crystal & case & method & remark & result \\
\hline
CaTiO3 (perovskite, 8 f.u.) with 1 Bi-for-Ca and 1 Li-for-Ca substitutions & cell relaxed to zero stress, most favorable configuration found, in space group Pm, pseudocubic coordinate system with a ≤ b ≤ c & PBEsol & not checked against measurements; the perovskite cell's tilts and polarity may come from its cation order; includes local shifts around the defects & polar displacement parallel to a averaged over titanium sites 0.000 Å; mean Ti polar displacement along the b axis 0.051 Å; mean polar displacement Δ_Ti along c 0.111 Å \\
anatase TiO2:Bi,F (1 Bi replacing Ti, 1 F replacing O, 16-formula-unit cell) & space group P1, fully optimized lattice, most stable atomic arrangement found, axes referred to ideal anatase with a ≤ b & r²SCAN+rVV10 & not checked against measurements; functionals give different space groups; includes local shifts around the defects & polar displacement parallel to a averaged over titanium sites 0.004 Å; mean Ti polar displacement along the b axis 0.009 Å; mean polar displacement Δ_Ti along c 0.026 Å \\
Ruddlesden-Popper Sr4Ti3O10 with 2 Sr replaced by K and 2 Ti replaced by Ta per 2 formula units & lowest-energy arrangement found, stress-free, in C2, axes from the undistorted RP structure with a ≤ b & r²SCAN+rVV10 & not checked against measurements; the Ruddlesden-Popper cell can't hold tilts that may lower it; includes local shifts around the defects & polar displacement parallel to a averaged over titanium sites 0.000 Å; mean Ti polar displacement along the b axis 0.000 Å; mean polar displacement Δ_Ti along c 0.031 Å \\
perovskite BaTiO3 with 1 Zn for Ti and 2 Nb for Ti in 8 formula units & lowest arrangement found, stress-free, space group Cm, pseudocubic axes a ≤ b ≤ c & PBEsol & not checked against measurements; includes local shifts around the defects & polar displacement parallel to a averaged over titanium sites 0.066 Å; mean Ti polar displacement along the b axis 0.111 Å; mean polar displacement Δ_Ti along c 0.111 Å \\
perovskite-type BaTiO3 containing 1 K on Ba sites and 1 Ta on Ti sites per 8 formula units & single SQS realization, lattice and atoms fully relaxed at zero pressure, Cm, axes apc ≤ bpc ≤ cpc & LDA & not checked against measurements; includes local shifts around the defects & polar displacement parallel to a averaged over titanium sites 0.075 Å; mean Ti polar displacement along the b axis 0.075 Å; mean polar displacement Δ_Ti along c 0.084 Å \\
rutile TiO2 with 1 Ti replaced by Gd and 1 O by F in a supercell of 16 formula units & lowest-energy configuration found, relaxed to zero stress, space group Cm, parent rutile axes with a ≤ b & r²SCAN+rVV10 & not checked against measurements; the rutile cell can't hold a distortion that may lower it; undoped rutile TiO2 comes out much too soft; includes local shifts around the defects & polar displacement parallel to a averaged over titanium sites 0.033 Å; mean Ti polar displacement along the b axis 0.018 Å; mean polar displacement Δ_Ti along c 0.000 Å \\
perovskite BaTiO3:Nd,Al (1 Nd_Ba + 1 Al_Ti per 8 f.u.) & single SQS, zero stress, space group R3m, pseudocubic axes a ≤ b ≤ c & r²SCAN+rVV10 & not checked against measurements; includes local shifts around the defects & polar displacement parallel to a averaged over titanium sites 0.065 Å; mean Ti polar displacement along the b axis 0.065 Å; mean polar displacement Δ_Ti along c 0.065 Å \\
perovskite BaTiO3:Ca,Hf (2 Ca_Ba + 2 Hf_Ti per 8 f.u.) & single SQS realization, lattice and atoms fully relaxed at zero pressure, Cm, axes apc ≤ bpc ≤ cpc & LDA & not checked against measurements; includes local shifts around the defects & polar displacement parallel to a averaged over titanium sites 0.021 Å; mean Ti polar displacement along the b axis 0.021 Å; mean polar displacement Δ_Ti along c 0.200 Å \\
oxygen-deficient Sc-doped rutile TiO2 (2 Ti-site Sc and 1 O vacancy in 24 f.u.) & energetically most favorable arrangement found, stress-free (P1), referred to the ideal rutile cell with a ≤ b & r²SCAN+rVV10 & not checked against measurements; undoped rutile TiO2 comes out much too soft; includes local shifts around the defects & polar displacement parallel to a averaged over titanium sites 0.001 Å; mean Ti polar displacement along the b axis 0.005 Å; mean polar displacement Δ_Ti along c 0.004 Å \\
(001)-stacked superlattice of perovskite-structured SrTiO3 and LaScO3 & 1/1 superlattice, fully relaxed, space group Pc, pseudocubic axes with a ≤ b & r²SCAN+rVV10 & not checked against measurements; omits the quantum motion that keeps real SrTiO3 non-polar & polar displacement parallel to a averaged over titanium sites 0.106 Å; mean Ti polar displacement along the b axis 0.106 Å; mean polar displacement Δ_Ti along c 0.009 Å \\
a (001) superlattice of perovskite BaTiO3 and BaSnO3 & 2 and 2 cation planes in turn, stress-free, space group Amm2, pseudocubic axes a ≤ b & PBEsol & not checked against measurements; its symmetry isn't settled & polar displacement parallel to a averaged over titanium sites 0.146 Å; mean Ti polar displacement along the b axis 0.146 Å; mean polar displacement Δ_Ti along c 0.000 Å; polarization P from ionic displacements and formal charges 15.0 μC/cm² \\
perovskite CaTiO3:Nd,Al (4 Nd_Ca + 4 Al_Ti per 8 f.u.) & one quasirandom arrangement, vanishing stress tensor, sp. gr. P1, pseudocubic directions labeled so that a ≤ b ≤ c & r²SCAN+rVV10 & not checked against measurements; the perovskite cell's tilts and polarity may come from its cation order; includes local shifts around the defects & polar displacement parallel to a averaged over titanium sites 0.004 Å; mean Ti polar displacement along the b axis 0.025 Å; mean polar displacement Δ_Ti along c 0.012 Å \\